{"formula": "oxidation of the Ge-Ge bond in the GeH(GeH3)2-GeH3 cluster (a model for germanium) by H2O2 in the presence of F⁻ in aqueous medium", "case": "3 more explicit waters, c(etchant) = 1 mol/L, etchant preassembled, oxidation in one step", "xc": "r2SCAN-D4/SMD//B3LYP-D4", "remark": "this method missed its lab check", "ΔG of the reactant complex vs. separated reactants (25 °C) [kJ mol⁻¹]": 20.0, "ΔGTS relative to separated reactants, 2 Ge-O bond formations, Ge-Ge scission, O-O scission and H transfer, 25 °C [kJ mol⁻¹]": 122.8, "product-complex free energy at 25 °C, referenced to the free reactants [kJ mol⁻¹]": -305.4}
{"formula": "oxygen diffusion toward the stepped Ir(211) surface from below", "case": "most weakly bound atom of a 15.1 atoms/nm² O adlayer (11 per cell), the rest remaining adsorbed, from its most stable site at a depth of 2.15–4.3 Å to its most stable subsurface site within 2.15 Å of the surface", "xc": "RPBE + harmonic transition-state theory on rescaled rev-vdW-DF2 geometries and vibrations", "remark": "not checked against measurements", "log₁₀(k/s⁻¹) at 200 °C": -3.3, "log₁₀(k/s⁻¹) at 300 °C": -0.4, "log₁₀(k/s⁻¹) at 400 °C": 1.7}
{"formula": "an intermediate of the gas-phase silylation Rh(Me-amd)(CO)2 + Si2H6 → Rh(SiH3)(CO)2 + SiH3N(C(CH3)(NCH3))(CH3)", "case": "singlet, whose only reacting bonds are the old Rh-N and the new Rh-Si; Me-amd: N,N'-dimethylacetamidinate", "xc": "ωB97M-V//ωB97X-D3(BJ)", "remark": "not checked against measurements", "ΔH_298 with respect to the isolated reactants [kJ mol⁻¹]": -67.8}
{"formula": "non-crystalline SiO2 with free OH at an areal density of 1.4 nm⁻²", "case": "etch step (*O)2Si(OH)2 + H2O(g) + H2O(g) → (*O)Si(OH)3 + *OH + H2O(g) (H2O breaking the Si-O back bond, with a second H2O as the proton's relay; once the site has reacted with 1 H2O), at the Si atom initially coordinated to four O atoms at 1.61, 1.62, 1.63 and 1.63 Å, breaking the 1.63 Å bond, 1.45 nm² supercell", "xc": "r2SCAN+rVV10", "remark": "one patch of a glass that a learned potential made; one site of one small amorphous model; the surface is metastable, as it has a lower form", "zero-point energy term ΔZPE in the reaction barrier from the adsorbed state [eV]": 0.03, "zero-point energy difference, transition state minus isolated reactants [eV]": 0.25, "ZPE correction to the coadsorption energy of both molecules before reaction [eV]": 0.22, "zero-point correction ΔE_ZPE to the energy of reaction from isolated reactants to isolated products [eV]": 0.09}
{"formula": "zinc-blende AlAs", "case": "Zn_Al defect, charge -1, atom: Al with 4 As at 2.43 to 2.47 Å, 4.0 Å from the defect", "xc": "r²SCAN", "ground-state Bader charge of Al [e]": 2.02, "Δq_Bader(Al) relative to the pristine bulk [e]": 0.00}
{"formula": "the reaction cyclo[CH2CHCHCHCHCH]* → C6H6* + H* on Si/Ti-terminated Ti5Si3(0001)", "xc": "RPBE//rev-vdW-DF2", "remark": "the program warned about an electronic state", "Ea from the adsorbed reactant [eV]": 0.62}
{"formula": "LaAlO3 (amorphous)", "case": "reaction La-O + CH3OH → La-OCH3 + H-O of one molecule with one La-O bond, single typical site, bond length 2.68 Å, first shell of target La: 6 O, of leaving O: 1 Al and 3 La, angles to the bond at O: 92°, 100°, 141°", "xc": "rev-vdW-DF2 on r2SCAN+rVV10 geometries", "remark": "the same calculation in r2SCAN+rVV10 missed its lab check on reaction energies; a learned potential made the glass; other bonds change too; the search is unsure in glasses with a metal; the attacked bond doesn't fully break", "ΔE_rxn (vs. free molecule + empty glass, negative = favourable) [eV]": 1.73}
{"formula": "IrSi", "sg": "Pnma", "case": "Vac_Si migration, self-diffusion, lattice parameters ordered b < a < c", "xc": "r²SCAN", "remark": "not checked against measurements; activation energies built on it missed their lab check", "activation energy for migration in the [010] direction [eV]": 1.19, "upper limit on the migration energy for diffusion in all three dimensions [eV]": 1.47}
{"formula": "monoclinic HfO2", "sg": "P21/c", "case": "nearest-neighbor C_O–Ti_Hf pair, charge -2, on the O site with 4 Hf at 2.14 to 2.25 Å, atom: Hf with 6 O at 2.06 to 2.27 Å and 1 C at 2.17 Å, 2.2 Å from the defect", "xc": "PBEsol ΔSCF on r2SCAN geometries", "remark": "such values missed their lab check, which had only other elements; the frozen core may make Hf's shifts 10 to 20% too large", "Hf 4f core-level binding energy shift from the defect-free crystal [eV]": -1.14}
{"formula": "H_fcc/Ru(0001) at θ_H = 1", "case": "C atom (in a molecule with no bond to the surface; bonded to N and 2 C; C-N 1.38 Å, C-C 1.40 to 1.41 Å) of intact adsorbed benzotriazole, adsorbed at an areal density of 0.99/nm²", "xc": "RPBE ΔSCF on r2SCAN+rVV10 geometries", "remark": "not checked against measurements; a charge-transfer final state, so the main line may lie higher", "core-level C 1s binding-energy shift (relative to C bonded to N and 2 C in gaseous benzotriazole, 1.38, 1.40 and 1.41 Å from its heavy neighbours, after adding the adsorbate-free surface's work function) [eV]": -1.22}
{"formula": "supported Zn_4 cluster on bare NiAl(110)", "case": "not reacted with the substrate", "xc": "RPBE", "remark": "the same calculation in r2SCAN+rVV10 missed its lab check; a larger cell may hold a lower, longer shape", "relative energy of the upright or heaped isomer with respect to the flat-lying isomer [eV]": 0.28}
{"formula": "layered hexagonal (held flat) GaN with Be on 25% of the cation sites and Zr on 25% of the cation sites", "case": "stress-free, one quasi-random Ga24Be12Zr12N48 cell", "xc": "HSE06 on r2SCAN+rVV10 geometries", "remark": "this method missed its lab check", "theoretical band-gap energy (counting any defect levels) [eV]": 1.97}
{"formula": "elementary step SiH2Cl2* → SiHCl2* + H* on the Pt-precovered (17.7 per nm²) Si-terminated PtSi(011) surface, axes b < a < c", "case": "cell cross-section 1.58 nm^2", "xc": "optB88-vdW//rev-vdW-DF2", "remark": "the same calculation in rev-vdW-DF2 missed its lab check on clean surfaces' barriers; an adsorbed state may be short-lived", "activation energy of the reverse reaction from the separately adsorbed products [eV]": 1.23}
{"formula": "BN", "sg": "F-43m", "case": "Fe_B defect, charge 0, spin 5/2, about Td symmetry, nucleus: N with 4 B at 1.54 to 1.57 Å, 3.98 Å from the atom with the most spin, mean of 12 alike", "xc": "r2SCAN on HSE06 geometries", "remark": "in a test radical the isotropic part was over 25% off the all-electron value", "isotropic ¹⁴N hfcc [MHz]": 0.98, "¹⁴N anisotropic hyperfine constant b (A∥ = a + 2b) [MHz]": 0.24}
{"formula": "HfSiO4", "sg": "I41/amd", "case": "Sc on Hf's site, net spin 1 μB at charge 0 and 0 μB at charge -1", "xc": "HSE06", "remark": "the same atoms are lower as another defect", "configuration-coordinate difference ΔQ between the q = 0 and q = -1 equilibrium geometries [amu^½ Å]": 2.81, "peak atomic displacement for the 0/-1 charge-state pair [angstrom]": 0.28}
{"formula": "SiHCl3 adsorbed on Si-terminated tetragonal MoSi2(112) precovered with 4.0 N(CH3)2 per nm²", "case": "1.24 nm² cell", "xc": "optB88-vdW//rev-vdW-DF2", "remark": "the same calculation in rev-vdW-DF2 missed its lab check on clean surfaces", "E_ads (negative if bound) [eV]": -0.44, "change in adsorption energy relative to the clean surface (positive = weaker binding) [eV]": 0.06}